crystal  system  theory  remark  energy relative to the polar Pca21 film [meV per formula unit]
orthorhombic Pca2₁ HfO₂  lattice-matched to the polar phase's (111) plane under 0% biaxial strain, in its own preferred orientation by energy  PBEsol  not checked against measurements  0.0